First-principles data

BaCuCrAs₂ [#119] was studied in PBEsol, where its DOS near EF (about ±0.4 eV) equals 0.483 states/eV per atom, its DOS spin polarization near EF equals 73.37 % and its largest atomic spin magnetic moment equals 2.763 μB.
A substitutional Zn impurity at the Al site in HfGaAl₂ [#139] (on 1 of 18 sublattice sites) was studied in optPBE-vdW, where its DOS near EF (about ±0.4 eV) equals 0.337 states/eV per atom.
Within r²SCAN+SOC, Pb substituting for Ga in Ca2GaAl [Cmcm] (1 in 8) is found to have a DOS near EF (about ±0.4 eV) of 0.558 states/eV per atom.
AlB₇P₆As₂ [#156] was studied in GFN1-xTB (tight binding), where its DOS near EF (about ±0.4 eV) equals 0.127 states/eV per atom.